Calculated properties

tetragonal Zr2LaNaO6 (space group P4/mmm) | WC | calculated lowest direct bandgap 3.303 eV
rhombohedral cadmium metastannate (CdSnO3) (space group R32), +1.6% equibiaxial strain in (11-20) | PBE0@PBE | calculated band gap 2.61 eV [experiment: unstrained CdSnO3 (perovskite): band gap 3.0 eV]
hcp Au (space group P63/mmc), +1.8% shear strain between [1-100] and [0001] | PBEsol | density of states N(E) averaged over approximately EF ± 0.2 eV 0.314 states/eV per atom | average band velocity magnitude at EF 12.60 10⁵ m/s
tetragonal Al5As2Sb3 (space group I-4m2) | PBEsol (remark: doubtful) | ε(0) 13.2
fluorite-type strontium difluoride, -2% equibiaxial strain in (110) | HSE06@PBE | calculated band gap 9.17 eV
hexagonal titanium mononitride (TiN) (space group P63/mmc) | RPBE (remark: doubtful) | average band velocity magnitude at EF 3.473 10⁵ m/s
Li2Sn2O5 (space group Ccc2), +1% uniaxial strain along [010] | PBEsol | strain-induced change in total energy 0.301 meV/atom | uniaxial stress σ (positive in tension) 0.667 GPa
TiSiO4 (space group F222), on the lattice of SnSiO4 | PBE | calculated band gap 3.44 eV